Calculated properties

formula, space group, functional, result
Nb2AlSb3, P-4m2, r2SCAN meta-GGA, mean Bader basin volume (Nb) 16.8 Å³; mean Bader basin volume (Al) 11.0 Å³; mean Bader basin volume (Sb) 26.1 Å³
Y3Ir2PdSn3, P-62m, r2SCAN meta-GGA, mean Bader basin volume (Y) 14.8 Å³; mean Bader basin volume (Ir) 27.8 Å³; mean Bader basin volume (Pd) 21.4 Å³; mean Bader basin volume (Sn) 23.1 Å³
BaSr4In2, R-3m, r2SCAN meta-GGA, mean Bader basin volume (Ba) 35.3 Å³; mean Bader basin volume (Sr) 27.1 Å³; mean Bader basin volume (In) 74.0 Å³
VNiRuIr, Pmmm, r2SCAN meta-GGA, mean Bader basin volume (V) 8.7 Å³; mean Bader basin volume (Ni) 10.7 Å³; mean Bader basin volume (Ru) 14.6 Å³; mean Bader basin volume (Ir) 17.0 Å³